Calculated properties

Calculations on ordered GdPd2Si0.5Ge1.5 (Amm2) with PBEsol yield an average distance from Ge to its 5 nearest neighbors of 2.479 Å.
Calculations on ordered Co2VSi1.5Ge0.5 (Amm2) with r²SCAN yield an average distance from Ge to its 5 nearest neighbors of 2.285 Å.